Simulation summary

compound, case, theory, remark, "ΔE_rem (minimum over sites found, any ligands supplied by the surface) [eV]"
"initially bare W(110), after adsorbing 4.7 O per nm²", "removal of one surface atom as WO2(g), 0.85 nm² cell", rev-vdW-DF2//r²SCAN+rVV10, not checked against measurements; an upper bound, 9.73
"Si0.5Ge0.5(100)-(2×1), each dimer atom carrying one H, after 4.9 HCl per nm² have adsorbed", "removal of one surface atom as SiCl4(g), in-plane supercell area: 1.23 nm2", r²SCAN+rVV10, "not checked against measurements; a rebuilt layer, which a real surface needn't reach; an upper bound; one random arrangement of the alloy", 1.71
"HCl/α-Al2O3(0001) adsorption system (2.9 molecules nm⁻², initially clean surface)", "removal of one surface atom as AlCl3(g), in-plane supercell area: 1.37 nm2", HSE06//r²SCAN+rVV10, not checked against measurements; an upper bound, 6.53
"rearranged, otherwise clean β-Ga2O3(010) slab with HCl adsorbed at an areal density of 2.9 nm⁻²", "removal of one surface atom as H2O(g), in-plane supercell area: 1.37 nm2", rev-vdW-DF2//r²SCAN+rVV10, not checked against measurements; an upper bound, 1.86